First-principles data

Ti substituting for Al at the Σ3 (111)[1-10] symmetric tilt grain boundary in CsCl-type IrAl (substituting on the most open Al site, one solute atom per 0.62 nm²) was studied in r2SCAN meta-GGA (remark: not checked against measurements), where its segregation energy from a substitutional site in bulk IrAl (negative if bound) equals -0.95 eV.